Computed values

ordered Na$_{0.5}$Li$_{0.5}$Cl$_{0.75}$Br$_{0.25}$ (P4/mmm) by LDA (remark: doubtful: it includes the strain energy of another functional's geometry) -> enthalpy of mixing ΔH$_{mix}$ from the Pm$\bar{3}$m end members Li$_4$Cl$_3$Br and Na$_4$Cl$_3$Br 28.39 meV per atom